Computed values

Q: What does SOGGA give for Fe5Pt2PdNi2 (P4mm)?
A: The energy of formation is -0.08 eV/atom.

Task: estimate the LDA result for Nb3Ru12Ta (Im-3m) (remark: doubtful: it includes the strain energy of another functional's geometry).
Answer: energy of formation -0.12 eV/atom

Task: estimate the HSE06 result for CrB-type GaLa (Cmcm) (remark: doubtful: it includes the strain energy of another functional's geometry).
Answer: energy of formation -0.70 eV/atom

Q: What does AM05 give for H4Li4OS3 (Pm)?
A: The energy of formation is -0.96 eV/atom.